Relaxed structures from a DFT study of a free-standing (011) film of 8 cation layers cut from antipolar orthorhombic (Pbca) ZrO2; indexed on a 10.1 × 5.3 × 5.1 Å cell, with 3 H2O taken up on each face per 74 Å² cell

They can include metastable forms, forms that only their symmetry keeps from distorting, and reference structures, such as a clean host or a free molecule. Many lattices were held, and may come from another functional. Learned potentials proposed many of the starting structures, and made any amorphous part.

A film (12 H, 70 O and 32 Zr atoms), relaxed in r2SCAN+rVV10:
114
Lattice="7.3182 0 0 0 10.0684 0 0 0 32.3" pbc="T T F"
H 2.257 1.193 6.983
H 3.622 7.293 7.124
H 6.181 1.739 7.315
O 2.992 1.195 7.598
O 4.145 6.839 7.791
O 6.841 1.842 8.003
O 1.375 7.128 8.649
H 1.34 8.101 8.63
H 4.345 3.347 8.825
H 5.477 7.904 8.8
Zr 3.136 1.069 9.547
Zr 3.238 6.203 9.49
O 5.051 0.278 9.646
O 6.055 7.921 9.589
O 1.438 9.825 9.608
O 3.988 3.023 9.661
O 1.59 4.924 9.665
O 5.285 5.257 9.673
Zr 7.065 1.03 9.79
Zr 7.182 6.126 9.826
O 1.421 2.173 10.398
O 3.292 7.89 10.545
Zr 5.104 3.929 11.33
Zr 5.025 8.919 11.283
O 6.142 2.146 11.39
O 7.052 4.763 11.447
O 3.383 5.246 11.447
O 0.549 7.153 11.44
O 3.353 0.149 11.528
Zr 1.712 3.867 11.512
O 7.014 9.786 11.526
Zr 1.633 8.907 11.566
O 3.404 2.851 12.285
O 5.233 7.153 12.363
O 1.525 0.226 13.231
Zr 6.923 1.181 13.16
Zr 6.957 6.195 13.17
O 5.176 9.856 13.237
O 0.707 2.893 13.267
O 5.314 4.799 13.31
O 1.63 5.259 13.306
O 2.482 7.939 13.276
Zr 3.518 1.159 13.422
Zr 3.56 6.206 13.383
O 5.266 2.127 14.181
O 7.11 7.952 14.196
Zr 1.508 3.869 14.964
O 3.444 4.803 15.047
Zr 1.521 8.904 14.973
O 7.18 0.23 15.135
O 2.565 2.115 15.118
O 7.09 5.257 15.082
O 4.4 7.147 15.098
Zr 5.442 8.909 15.213
O 3.505 9.835 15.162
Zr 5.426 3.869 15.252
O 7.157 2.912 16.014
O 1.683 7.154 16.029
Zr 3.401 1.158 16.831
Zr 3.417 6.195 16.79
O 5.335 0.23 16.88
O 4.445 2.917 16.945
O 6.277 7.951 16.924
O 1.658 9.84 16.905
O 1.754 4.807 16.958
O 5.397 5.261 16.993
Zr 7.315 1.163 17.07
Zr 0.015 6.196 17.074
O 1.73 2.114 17.847
O 3.577 7.944 17.847
Zr 5.32 8.901 18.625
Zr 5.285 3.86 18.661
O 7.214 4.801 18.731
O 3.531 5.265 18.735
O 3.674 0.212 18.806
O 6.355 2.122 18.777
O 0.814 7.17 18.771
O 7.302 9.836 18.813
Zr 1.887 3.872 18.87
Zr 1.914 8.888 18.867
O 3.611 2.909 19.682
O 5.434 7.201 19.747
O 1.825 0.27 20.491
Zr 7.212 1.149 20.485
Zr 7.138 6.199 20.523
O 5.479 9.905 20.542
O 0.974 2.907 20.601
O 5.468 4.821 20.601
O 1.793 5.304 20.594
O 2.705 7.926 20.617
Zr 3.744 6.136 20.723
Zr 3.815 1.15 20.76
O 5.551 2.17 21.515
O 0.077 7.893 21.624
Zr 1.663 3.936 22.211
Zr 1.822 8.998 22.233
O 0.127 0.216 22.443
O 3.564 4.779 22.357
O 7.262 5.15 22.389
O 4.829 7.059 22.397
O 3.763 9.778 22.417
O 2.782 2.136 22.451
Zr 5.728 8.994 22.5
Zr 5.605 3.873 22.56
H 3.36 2.146 23.24
H 4.272 6.911 23.18
H 0.196 1.968 23.422
O 0.157 2.941 23.4
O 2.145 7.679 23.7
H 1.489 7.107 24.106
O 4.706 3.228 24.263
O 5.825 8.895 24.437
H 5.251 2.794 24.925
H 5.534 9.123 25.317
